formula	theory	energy difference ΔE with respect to the starting configuration [eV]
Si: silicon with 1 As added and 2 Si removed, structure 1b6782	PBEsol	-0.74